DFT results

According to r2SCAN+rVV10, an isolated Ni adatom on strained Cu(110) (in-plane εxx = εyy = −1.5%) (remark: not checked against measurements) has an adatom migration barrier for hopping in the second most favourable direction of 1.435 eV and an adatom–substrate atom exchange barrier of 0.286 eV.

According to rev-vdW-DF2, a single Pd adatom on bare GaAs(110) (remark: the same calculation in r2SCAN+rVV10 missed its lab check on barriers; it lies within the top layers, so is no ordinary adatom; the saddle lies beneath the surface) has an adatom migration barrier for hopping in the second most favourable direction of 1.021 eV.